According to r2SCAN+rVV10 on rescaled PBEsol geometries, the step along [001] on the (110) surface of Mo [Im-3m] (unreconstructed, one layer high) (remark: this method missed its lab check) has a ratio of step energies (this one's per length to that of the step along [1-11]) of 1.30 and a step formation energy per length (extrapolated to an isolated step from terraces 4.4 to 13.3 Å wide) of 234.9 meV/Å.